Simulation summary

Calculations on the Sn impurity on the (100) surface of cubic copper (Fm-3m, #225) ((9 -1 1) vicinal without reconstruction, 11.4 Å wide terraces separated by steps running along [011], Sn–Sn spacing 7.6 Å parallel to the steps) with PBEsol (remark: not checked against measurements) yield a step-edge binding energy E_b (most favourable terrace site to most favourable step site, positive for attraction to the step) of 0.10 eV, a change in step line energy upon Sn segregation from the terrace to the step edge of -13 meV/Å, a log10 enrichment factor of the preferred step site over the preferred terrace site from dilute-limit Boltzmann statistics at 25 °C of 1.7, a log10 enrichment factor of the preferred step site over the preferred terrace site from dilute-limit Boltzmann statistics at 200 °C of 1.0 and a log10 enrichment factor of the preferred step site over the preferred terrace site from dilute-limit Boltzmann statistics at 400 °C of 0.7.